First-principles data

Within r2SCAN meta-GGA, Sc5NbGa6 (C2/m) is found to have a stiffness matrix element C11 of 165 GPa, a stiffness matrix element C12 of 72.7 GPa, a stiffness matrix element C13 of 30.2 GPa, a stiffness matrix element C22 of 123 GPa, a stiffness matrix element C23 of 73.7 GPa and a stiffness matrix element C33 of 184 GPa.

KSn (I4_1/acd, tetragonal) was studied in r2SCAN meta-GGA, where its EFG tensor eigenvalue Vzz for Sn equals -5.48 ×10²¹ V/m² and its (Vxx − Vyy)/Vzz at the Sn site equals 0.72.

Ca2CuAu4Si3 (P-4m2, tetragonal) was studied in r2SCAN meta-GGA, where its free-carrier plasma frequency equals 4.91 eV, its √⟨v_F²⟩ equals 7.50 ×10⁵ m/s, its bulk resistivity × electron mean free path equals 15.8 ×10⁻¹⁶ Ω m², its minimum plasma energy ħω_p equals 3.87 eV, its plasma frequency along the direction where it is highest equals 5.36 eV and its ρ × λ (best axis) equals 13.3 ×10⁻¹⁶ Ω m².

Within r2SCAN meta-GGA, beta-Mg2P2O7 is found to have an EFG tensor eigenvalue Vzz for Mg of 1.81 ×10²¹ V/m², a (Vxx − Vyy)/Vzz at the Mg site of 0.09, an absolute value of eQV_zz/h at the magnesium nucleus of 8.69 MHz, a Mg NQR frequency ν_NQR (highest line) of 2.60 MHz, an EFG tensor eigenvalue Vzz for P of 6.82 ×10²¹ V/m² and a (Vxx − Vyy)/Vzz at the P site of 0.05.

Sc6Fe2Ir (Immm, orthorhombic) was studied in r2SCAN meta-GGA, where its atomic volume equals 19.3 A^3/atom.

C10H6Br2Cl2CuI2N2 (C2/c) was studied in r2SCAN+rVV10, where its EFG tensor eigenvalue Vzz for Br equals 76.7 ×10²¹ V/m², its (Vxx − Vyy)/Vzz at the Br site equals 0.09, its absolute value of eQV_zz/h at the bromine nucleus equals 573 MHz, its Br NQR frequency ν_NQR (highest line) equals 287 MHz, its EFG tensor eigenvalue Vzz for Cl equals 12.5 ×10²¹ V/m² and its (Vxx − Vyy)/Vzz at the Cl site equals 0.34.

Fe2Ni3Rh3 (Pmmm, orthorhombic) was studied in r2SCAN meta-GGA, where its compression modulus equals 220 GPa.

InTeS (P2_1/c, monoclinic) was studied in r2SCAN+rVV10, where its K/G equals 2.32, its longitudinal sound velocity vL equals 3.27 km/s, its sound velocity vT (shear mode) equals 1.71 km/s, its mean sound velocity vm equals 1.91 km/s, its Debye temperature θD equals 188 K and its κL,min equals 0.41 W m-1 K-1.

KAlGe3O8 (Cm) was studied in r2SCAN meta-GGA, where its E_hull equals 0.0 meV per atom, its cohesion energy equals 5.17 eV atom⁻¹ and its mass density equals 5.05 g/cm^3. In the lab, KAlGe3O8 (paracelsian type, Pnma) shows a density of 3.34 g/cm³.

LiNpCl5 (C2/c, monoclinic) was studied in r2SCAN+U, where its spin splitting between the valence band edges equals 0.57 eV and its E_CBM(opposite spin) − E_CBM equals 0.84 eV.

LaAu2Ga2 (I4/mmm, tetragonal) was studied in r2SCAN meta-GGA, where its ρλ along the worst axis equals 25.0 ×10⁻¹⁶ Ω m².

LaPtAg2 (Cmcm) was studied in r2SCAN meta-GGA, where its interband contribution to ε2 at 0.5 eV equals 41, its interband contribution to ε2 at 0.75 eV equals 31, its interband contribution to ε2 at 1 eV equals 30, its interband contribution to ε2 at 1.25 eV equals 22, its interband contribution to ε2 at 1.5 eV equals 22 and its interband contribution to ε2 at 2 eV equals 17.

Within r2SCAN+rVV10, Cs2LaUSe4 (P2/m, monoclinic) is found to have an E_hull of 2 meV per atom, a cohesion energy of 4.68 eV atom⁻¹ and a mass density of 5.70 g/cm^3.

Cs2TiI4Cl2 (C2/m, monoclinic) was studied in HSE06 hybrid DFT, where its calculated min. direct gap equals 2.01 eV, its calculated band gap with SOC equals 1.79 eV and its calculated lowest direct bandgap including spin-orbit interaction equals 1.83 eV.

Within r2SCAN meta-GGA, LaPtZnGe2 (I-4m2, tetragonal) is found to have a partial DOS of La 5d states at EF per eV and La atom of 0.39, a partial DOS of La 4f states at EF per eV and La atom of 0.069, a partial DOS of Pt 5d states at EF per eV and Pt atom of 0.19, a partial DOS of Zn 3d states at EF per eV and Zn atom of 0.009, a partial DOS of Ge 4s states at EF per eV and Ge atom of 0.023 and a partial DOS of Ge 4p states at EF per eV and Ge atom of 0.19.

Within r2SCAN meta-GGA, La2Ru3Ir (R-3m) is found to have an average QTAIM atomic volume of La of 19.1 Å3, an average QTAIM atomic volume of Ru of 18.1 Å3 and an average QTAIM atomic volume of Ir of 20.9 Å3.

CaO2 (Cmcm, orthorhombic) was studied in r2SCAN shifted to the HSE06 gap, where its refractive index n (λ → ∞) equals 1.66, its ε∞ equals 2.76, its refractive index at a wavelength of 589 nm equals 1.68, its long-wavelength birefringence equals 0.161, its Δn(589 nm) equals 0.167 and its νd equals 56. Measurements on CaO2 (tetragonal, I4/mmm) find a refractive index of 1.895 (at 589 nm).

SrLaMg2 (P4/mmm) was studied in r2SCAN meta-GGA, where its d ln μ/d ln V of the magnetic moment μ equals 9.21 and its incompressibility K equals 26.4 GPa.

NaBiMnF6 (P-31c, trigonal) was studied in r2SCAN+U, where its splitting between the top valence band and the next same-spin band equals 0.00 eV.

Within r2SCAN+rVV10, CmH2At (R-3m, rhombohedral) is found to have an ab-plane hole mass of 0.62 m_0 and a c-axis hole effective mass of 15 m_0.

MnTiO4 (I-4m2, tetragonal) was studied in r2SCAN+U shifted to the HSE06 gap, where its refractive index at 589 nm (E ⊥ c) equals 3.21 and its refractive index n in the crystallographic c direction at λ = 589 nm equals 2.58.

Within r2SCAN+rVV10, InSbSe3 (Pnma, orthorhombic) is found to have a compression modulus of 30 GPa.

Within r2SCAN meta-GGA, HfTi2Ga (P4/mmm) is found to have a L* of 81, a CIELAB a* of -1, a yellowness (b*) of 3 and a C* of 3.

LaTiAsO2 (Cmcm, orthorhombic) was studied in r2SCAN meta-GGA, where its average QTAIM atomic volume of La equals 18.0 Å3, its average QTAIM atomic volume of Ti equals 9.0 Å3, its average QTAIM atomic volume of As equals 26.7 Å3 and its average QTAIM atomic volume of O equals 12.8 Å3.